DFT results

Task: estimate the rev-vdW-DF2 result for the band of the bend of OH bonded to Si (mixed with the Si-O stretch of OH bonded to Si; motion of the slab's own bonds; the lower in wavenumber of 2 such; one mode per cell) at the reacting site before the step O-H* + SiMe3Cl → O-SiMe2Cl* + CH4 on amorphous SiO2 with 4.1 OH per nm² (1.5 nm² cell) (remark: such values missed their lab check in r2SCAN+rVV10; one small patch, and a learned potential made the glass; less sure, as it couples to atoms that were held).
Answer: harmonic wavenumber 817 cm-1

Task: estimate the B2GP-PLYP-D3(BJ)//ωB97X-D3(BJ) result for the gas-phase dissociative ionization e⁻ + IrMeCl → IrCl + CH3⁺ + 2 e⁻ (remark: not checked against measurements; a ground state's spin is unsure).
Answer: thermochemical threshold energy at 0 K 12.46 eV

Task: estimate the transition-state theory on rev-vdW-DF2//r2SCAN+rVV10 result for the reaction [C5H13O2Si]* + Hf(MeCp)2Me(OMe) → Me* + [C5H13O2Si]Hf(MeCp)2(OMe)* (Hf(MeCp)2Me(OMe) = methoxo(methyl)bis(methylcyclopentadienyl)hafnium) at a full inhibitor layer of trimethoxy(propyl)silane (bound by Si(nPr)(OMe)3 + H* → SiC5H13O2* + CH4O; 2.5 per nm²) on a-HfO2 with an OH site density of 6.7 sites/nm² (1.19 nm² supercell, gas pressure 10 Pa) (remark: not checked against measurements; from a constrained structure, not a true saddle; one patch of a glass that a learned potential made; with estimated vibrations).
Answer: Arrhenius activation energy of the reaction from the adsorbed state (250 °C) 3.47 eV, log10 of the rate constant of the reaction from the adsorbed state in s⁻¹ (250 °C) -22.6 and log10 of the reaction probability per collision (250 °C) -35.5

Q: What does r2SCAN on r2SCAN+rVV10 geometries give for a free-standing β-Ga2O3 (010) slab (C2/m phase) with 10 cation layers (hkl in the 12.2 × 3.0 × 5.8 Å cell setting, 3 HCl/69 Å² adsorbed on each face) (remark: not checked against measurements)?
A: The surface energy (mean of both faces, relative to the crystal and free HCl at 0 K) is 0.2 J/m2, the energy relative to the bulk β (C2/m) phase and free HCl at 0 K is 32.9 meV per cation and the energy change from the bare film (per HCl taken up, negative if favorable) is -1.978 eV.

Q: What does RPBE on r2SCAN+rVV10 geometries give for an Ir atom adsorbed on free-standing defective graphene with a tetravacancy, one C and its first-neighbour shell being absent (remark: the same calculation in r2SCAN+rVV10 missed its lab check)?
A: The binding energy (at its deepest site, against the free atom, positive if bound) is 5.37 eV and the energy relative to an adatom on the pristine sheet (at its deepest site) is -4.72 eV.

Q: What does ωB97M(2)//PBE0-D3(BJ) give for the gas-phase reaction GaH3(PMe3) → GaH3 + PMe3 (remark: this method missed its lab check)?
A: The bond dissociation enthalpy at 298 K is 97.7 kJ/mol.

Task: estimate the B2GP-PLYP-D3(BJ)//ωB97X-D3(BJ) result for gaseous Hf(NEtMe)4 (name: tetrakis(ethylmethylamido)hafnium (TEMAH)) (remark: not checked against measurements; more diffuse functions might bind the anion more; the ion is at best metastable).
Answer: adiabatic electron affinity -0.84 eV and anion vertical detachment energy 0.09 eV

Q: What does r2SCAN+rVV10//rev-vdW-DF2 give for the reaction IrCp(CO)2* + O* → Ir(CO)2* + cyclo[CH(O)CHCHCHCH]* on Ir(111) (remark: this method puts whole depositions too far uphill)?
A: The reaction energy (each species adsorbed separately) is 0.27 eV.

Q: What does RPBE ΔSCF on r2SCAN+rVV10 geometries give for an O atom (in C3NiO3; bonded to C; O-C 1.17 Å; one of 2 alike) of the adsorbed product of the step Ni(CO)4 → Ni(CO)3* + CO* on bare (0001)-oriented ruthenium surface (θ = 0.99 nm⁻²) (remark: its lab check passed, but had no case like this; the product may have lower forms)?
A: The core-level O 1s binding energy (from the Fermi level, calibrated to one measured line) is 531.25 eV.

Q: What does PBEsol on r2SCAN+rVV10 geometries give for rutile TiO2 with 1 Al for Ti and 1 F for O in 8 formula units (lowest arrangement found, (110) film at 0% biaxial strain, space group Cm, the ideal rutile cell's axes a ≤ b) (remark: this method missed its lab check)?
A: The optical permittivity along a is 6.31, the optical permittivity along b is 6.31 and the optical permittivity along c is 7.38.

Task: estimate the r2SCAN result for a H atom occupying a P lattice site in zinc blende BP (F-43m).
Answer: Bader charge of the H atom (defect charge +2) -0.52 e, Bader charge of the H atom (defect charge +1) -0.56 e, Bader charge of the H atom (defect charge 0) -0.57 e and Bader charge of the H atom (defect charge -1) -0.57 e

Task: estimate the LAK with a full core hole on r2SCAN geometries result for a hydroxyl's O at interstitial H (charge +1) in amorphous In-Zn-O with In:Zn = 1:3 (remark: such values missed their lab check; a learned potential made the glass; some sites include a lasting rearrangement of the glass).
Answer: shift of the onset of the O K-edge absorption (relative to the same atom without the defect, mean over 15 sites) 1.79 eV, shift of the onset of the O K-edge absorption (relative to the same atom without the defect, lowest of 15 sites) 1.26 eV, shift of the onset of the O K-edge absorption (relative to the same atom without the defect, highest of 15 sites) 2.08 eV, scatter (1σ) of the shift of the onset of the O K-edge absorption (over 15 sites) 0.24 eV, shift of the onset of the O K-edge absorption (relative to the same atom without the defect, mean over the 3 sites where it's bonded to 1 In and 2 Zn) 1.95 eV and shift of the onset of the O K-edge absorption (relative to the same atom without the defect, mean over the 9 sites where it's bonded to 3 Zn) 1.86 eV

Task: estimate the r2SCAN result for an In atom (neighbours O at 2.14, 2.16, 2.17, 2.18, 2.24 and 2.31 Å; nearest metal Zn at 3.04 Å; 4.23 Å from the defect) at interstitial H (charge 0; as H on metal; nearest metals Zn at 1.7 Å, In at 2.1 Å, In at 2.5 Å, Zn at 2.9 Å and Zn at 3.0 Å) in amorphous In-Zn-O with In:Zn = 1:2 (remark: a learned potential made the glass; the structure isn't a minimum in HSE06; this form is never the stable one in HSE06).
Answer: net s spin on the atom (in its PAW sphere) -0.002 electrons, net p spin on the atom (in its PAW sphere) 0.000 electrons and net d spin on the atom (in its PAW sphere) 0.001 electrons

Q: What does ωB97M-V//ωB97X-D3(BJ) give for gaseous SbH2Cl (name: chlorodihydridoantimony)?
A: The change in the cation's energy on relaxing from the neutral's geometry (the cation is rearranged) is -0.83 eV and the change in the anion's energy on relaxing from the neutral's geometry is -0.85 eV.

Task: estimate the ωB97X-D3(BJ) result for gaseous Rh(allyl)⁻ (doublet, anion of: (allyl)rhodium) (remark: more diffuse functions might bind the anion more).
Answer: Hirshfeld charge on the Rh atom -0.50 e, Hirshfeld charge on the allyl ligand -0.49 e, Hirshfeld spin population on the Rh atom 0.91 and Hirshfeld spin population on the allyl ligand 0.08

Task: estimate the HSE06 on r2SCAN geometries result for an O atom (of a hydroxyl; neighbours Ga at 1.85 Å (which has 4 O), In at 2.21 Å (5 O); H at 0.967 Å; 0.97 Å from the defect) at interstitial H (charge +1; as a hydroxyl; nearest metals Ga at 2.5 Å, In at 2.7 Å, Zn at 3.0 Å, In at 3.2 Å and Ga at 3.6 Å) in a-InGaZnO4 cooled at a rate of 270 × 10¹² K/s (remark: such values missed their lab check; a learned potential made the glass; the sign means little, as η is near 1).
Answer: quadrupole coupling C_Q of ¹⁷O 7.21 MHz and field-gradient asymmetry η 0.94

Task: estimate the RPBE on rescaled r2SCAN geometries result for a free-standing 1.81 nm thick (110) film of MoSi2 (I4/mmm) (8 atomic layers, 300 K, current along [1-10]) (remark: not checked against measurements).
Answer: ballistic conductance per width (Fermi level shifted by -0.2 eV) 4.98 G₀/nm, ballistic conductance per width (Fermi level shifted by -0.1 eV) 3.98 G₀/nm, ballistic conductance per width (Fermi level shifted by +0.1 eV) 8.94 G₀/nm and ballistic conductance per width (Fermi level shifted by +0.2 eV) 9.39 G₀/nm

Task: estimate the r2SCAN+rVV10//rev-vdW-DF2 result for the surface reaction SiH2CH2CHCH2_ads → CH2CHCH2_ads + SiH2_ads on CoSi2(111), Si termination (remark: the same calculation in rev-vdW-DF2 missed its lab check).
Answer: activation barrier from the adsorbed reactant 0.55 eV

Q: What does r2SCAN + T-matrix and Boltzmann transport give for Ge on C's site in C (Fd-3m) (neutral, 1e20 defects/cm³) (remark: this method missed its lab check)?
A: The mean phonon-defect scattering rate (4 THz) is 1.7 ns⁻¹, the mean phonon-defect scattering rate (6 THz) is 18 ns⁻¹, the mean phonon-defect scattering rate (8 THz) is 320 ns⁻¹, the mean phonon-defect scattering rate (12 THz) is 120 ns⁻¹, the mean phonon-defect scattering rate (16 THz) is 93 ns⁻¹ and the mean phonon-defect scattering rate (24 THz) is 94 ns⁻¹.

Task: estimate the ωB97X-D3(BJ) result for gaseous RuCpEt(CO)2 (name: dicarbonyl(cyclopentadienyl)(ethyl)ruthenium).
Answer: Hirshfeld charge on the Ru atom 0.33 e, Hirshfeld charge on the cyclopentadienyl ligand -0.02 e, Hirshfeld charge on the ethyl ligand -0.17 e and Hirshfeld charge on each carbonyl ligand -0.07 e

Q: What does ωB97M-V/SMD//B3LYP-D4 give for the cleavage of the Ge–O bond by H2SO4 in water for the Ge(OH)3-OSiH3 cluster model of oxidized SiGe (associative route in 1 M pre-associated etchant with 3 extra explicit solvent waters) (remark: this method missed its lab check)?
A: The Gibbs energy barrier at 25 °C (largest rise from the reactants or any minimum reached first) is 40.9 kJ/mol and the log10 of the Eyring rate per bond in s⁻¹ (25 °C, 1 mol/L of preassociated etchant) is 5.6.

Q: What does r2SCAN ΔSCF on r2SCAN+rVV10 geometries give for an O atom (in CH2O2; bonded to C, and to Si of the surface) of reacted HCOOH (inserted into a surface Si-Si bond) on Si(100)-(2×1), with one Cl on each dimer atom (coverage 0.85 per nm²) (remark: other products may be lower)?
A: The core-level O 1s binding energy (from the vacuum level of the adsorbate-free surface, calibrated to one measured line) is 537.34 eV.

Task: estimate the transition-state theory on r2SCAN+rVV10 result for the reaction O-H* + HfCl4 → O-HfCl3* + HCl at a full inhibitor layer of aniline (bound by aniline + OH* → C6H6N* + H2O; 2.7 per nm²), less one molecule per cell, on amorphous TiO2 with 4.1 OH per nm² (1.46 nm² cell, gas at 10 Pa) (remark: not checked against measurements; one patch of a glass that a learned potential made; with estimated vibrations).
Answer: log10 of the rate constant of desorption of the gaseous product in s⁻¹ (250 °C) 12.7 and log10 of the reaction probability per collision (250 °C) 0.0

Task: estimate the HSE06 result for a N interstitial in monoclinic HfO4Zr (Pc) (chemically ordered alloy, most stable configuration at every charge state) (remark: not checked against measurements).
Answer: lowest principal value of the elastic dipole (positive if it expands the crystal) (charge -1, Fermi level at the valence band top) 3.4 eV, middle principal value of the elastic dipole (positive if it expands the crystal) (charge -1, Fermi level at the valence band top) 5.1 eV and highest principal value of the elastic dipole (positive if it expands the crystal) (charge -1, Fermi level at the valence band top) 11.9 eV